Simulation summary

Crystal	Symmetry	System	Functional	Remark	Result
Gd2Ti4O11	C2/c, no. 15	-	DFT-r2SCAN	-	specific heat at constant volume at 298 K 0.466 J/(g K)
C12H18Mn3N4O18	P-1, no. 2	-	r2SCAN+U+rVV10	without LO-TO splitting	maximum zone-center phonon frequency (no LO-TO splitting) 3565 cm⁻¹
tantalum pentafluoride	C2/m, no. 12	-	r2SCAN+rVV10	without LO-TO splitting	maximum zone-center phonon frequency (no LO-TO splitting) 751 cm⁻¹
Ba7Bi4O	C2/m, no. 12	p-type carriers	r2SCAN with spin–orbit coupling	The undoped crystal's own electrons and holes change the coefficient by 10 μV/K or more up to 10¹⁸ per cm³ at 600 K and up to 10¹⁹ at 900 K, and the second set's often at heavier doping and lower temperature too. Those values, of which some even have their sign reversed, hang on the gap, and on giving electrons and holes the same relaxation time. r2SCAN usually makes a gap too narrow. HSE06 gives these bands a gap of 1.09 eV	thermoelectric power at 300 K and a carrier density of 1e+18 cm⁻³ 637 μV K⁻¹; thermoelectric power at 300 K and a carrier density of 1e+19 cm⁻³ 439 μV K⁻¹; thermoelectric power at 300 K and a carrier density of 1e+20 cm⁻³ 244 μV K⁻¹; thermoelectric power at 300 K and a carrier density of 1e+21 cm⁻³ 61 μV K⁻¹